DFT results

[r2SCAN meta-GGA] Zr substituting for Al at the (112)[1-10] symmetric tilt grain boundary in θ-CuAl2, substituting for Al 0.9 Å from the boundary plane, one solute atom per 0.83 nm² (remark: not checked against measurements): segregation energy relative to a substitutional site in bulk CuAl2 (negative = favorable segregation) = -0.30 eV